Calculations on the zinc-blende SnC (110) surface (space group F-43m) (10.7 Å film, hydrogen-capped) with HSE06@PBE yield an electron affinity (EA) of 2.43 eV. With DFT-r2SCAN, we obtain for a free-standing 2D crystal of Sn₃S₂Se₄ an electron affinity (EA) of 5.21 eV. With r²SCAN+D3(BJ), we obtain for the α-Li₃N (11-20) surface (12.6 Å film) an electron affinity (EA) of 2.68 eV. With DFT-PBE, we obtain for a sheet of SnGePI an electron affinity (EA) of 4.04 eV. Calculations on the orthorhombic InGa₂N₃ (100) surface (space group Cmc2₁) (14.9 Å film) with DFT-PBEsol yield an electron affinity (EA) of 4.94 eV. With DFT-r2SCAN, we obtain for the monoclinic MgZnO₂ (010) surface (space group Cm) (6.5 Å film) an electron affinity (EA) of 3.22 eV. Calculations on the trigonal Ga₃AlIn₂N₆ (10-10) surface (space group P31m) (9.9 Å film) with HSE06@PBE yield an electron affinity (EA) of 3.87 eV. With BLYP, we obtain for the zinc-blende SiGe (110) surface (space group F-43m) (5.9 Å film, hydrogen-capped) an electron affinity (EA) of 3.05 eV. Calculations on a free-standing 2D crystal of AuBr with DFT-HSE06 yield an electron affinity (EA) of 2.86 eV. Calculations on the rhombohedral Cd₅SeTe₄ (010) surface (space group R3m) (4.6 Å film) with DFT-PBEsol yield an electron affinity (EA) of 3.54 eV. Calculations on the α-cristobalite GeO₂ (001) surface (18.0 Å film) with SCAN yield an electron affinity (EA) of 5.68 eV. Calculations on the β-PtI₂ (010) surface (12.8 Å film) with DFT-PBE yield an electron affinity (EA) of 4.99 eV. Calculations on the (100) surface of Ga5As4Sb (space group Imm2) (8.1 Å film) with DFT-PBEsol yield an electron affinity (EA) of 4.00 eV. Calculations on the orthorhombic Ge₅Si (010) surface (space group Imm2) (6.1 Å film, hydrogen-capped) with DFT (LDA) yield an electron affinity (EA) of 3.37 eV. With HSE06@PBE, we obtain for the orthorhombic MgZn₄S₅ (100) surface (space group Imm2) (3.8 Å film) an electron affinity (EA) of 2.93 eV. With PW91, we obtain for the monoclinic Al₆P₂As₃Sb (010) surface (space group Cm) (12.1 Å film) an electron affinity (EA) of 3.76 eV.